Computed values

formula  symmetry  system  functional  remark  result
wolframite-type GaTaO4  -  uniaxial [100] strain of -1%  r²SCAN  -  total (electronic + ionic) dielectric constant 21
YGa3N4  Pmm2  on the lattice of InGa3N4  SevenNet-0 (machine-learned potential)  without LO-TO splitting  highest optical phonon frequency at Γ 637 1/cm
MgAg2SnSe4  P-42m  +1.5% uniaxial strain along [001]  HSE06  -  calculated minimum direct band gap 0.983 eV; E(ε) − E(0) 0.547 meV per atom; stress along the uniaxial loading direction (positive for tension) 0.432 GPa
V-Ni compound V4Ni  C2/m, no. 12  lattice parameters set to V4Rh values  r²SCAN  -  average nearest-neighbor distance ⟨d_NN⟩ 2.498 Å; average nearest-neighbor distance at the 14-coordinate Ni site 2.763 Å